Simulation summary

triclinic Ta$_{2}$NbWO$_{8}$ in P$\bar{1}$; DFT (PBEsol) (remark: doubtful: the cell and its end members may not have kept one structure); alloy formation enthalpy from the C2/m parent compounds Nb$_{3}$WO$_{8}$ and Ta$_{3}$WO$_{8}$ -6.247 meV/atom